1. boron impurity at the CSL Σ3 (112)[1-10] symmetric tilt boundary in face-centred cubic rhodium, solute concentration at the boundary of 1 atom/0.71 nm²: RPBE (remark: the same calculation in r2SCAN missed its lab check) minimum segregation energy over all sites, relative to an interstitial site in bulk Rh (negative if bound) -0.95 eV